amorphous InGaZnO4 of low density (5.24 g/cm³), Ga atom (bonded to 4 O; 3.98 Å from the defect) at an O vacancy (charge +2; the missing O was bonded to 1 In, 1 Ga and 1 Zn; nearest metals In at 2.5 Å, Zn at 2.7 Å, Ga at 2.8 Å, Zn at 3.0 Å and In at 3.1 Å) by r²SCAN (remark: not checked against measurements; a learned potential made the glass; without the cell's charged background, about 0.2 eV higher per unit of positive charge; with the core hole its sign may differ) -> initial-state Ga 1s core-level binding energy shift relative to the Ga average in the defect-free film 0.17 eV, defect-induced initial-state shift in the Ga 1s binding energy of the same atom 0.09 eV